{"formula": "NiSi", "sg": "Pnma, No. 62", "case": "MnP-type phase, cell edges b < a < c, uniaxial strain ⊥ (010), laterally clamped", "xc": "r2SCAN meta-GGA", "remark": "past the first instability in r2SCAN", "in-plane normal stress along [100] at maximum stress (tension positive) [GPa]": 22.5, "in-plane normal stress perpendicular to [100] at maximum stress (tension positive) [GPa]": 12.8, "smallest silicon–silicon separation at maximum stress between atoms that were neighbours at zero strain [Å]": 3.44, "largest separation of initially neighboring silicon atoms at the highest stress reached [Å]": 3.44, "smallest nickel–nickel separation at maximum stress between atoms that were neighbours at zero strain [Å]": 2.56, "largest separation of initially neighboring nickel atoms at the highest stress reached [Å]": 3.47}
{"formula": "CdTe", "sg": "F-43m, No. 216", "case": "(111) biaxial tension, equal in-plane strains, zero out-of-plane normal stress", "xc": "r2SCAN meta-GGA", "remark": "past the first instability in r2SCAN", "in-plane normal stress along [1-10] at maximum stress (tension positive) [GPa]": 6.71, "in-plane normal stress perpendicular to [1-10] at maximum stress (tension positive) [GPa]": 6.71, "d_min(Cd–Te) at peak stress (neighbor pairs of the unstrained lattice) [Å]": 2.78, "longest Cd-Te distance at maximum stress among pairs that are neighbours in the undeformed lattice [Å]": 3.26}